crystal, case, functional, remark, separation between the Ga under attack and the departing O [Å], distance of the molecule's bromine atom from the attacked gallium atom [Å], separation of the migrating hydrogen from the molecule-derived bromine [Å], O···H distance (leaving atom to transferred atom) [Å]
InGaZnO4 in the amorphous state, "reaction Ga-O + HBr → Ga-Br + H-O of one molecule with one Ga-O bond, in the product, for one typical 1.84 Å Ga–O bond, with the attacked Ga bonded to 4 O and the leaving O to 2 Ga and 1 Zn at 118° and 122° to the bond", r2SCAN+rVV10, a learned potential made the glass; other bonds change too; the molecule falls apart with no barrier; the attacked bond doesn't fully break, 1.98, 2.50, 3.10, 0.98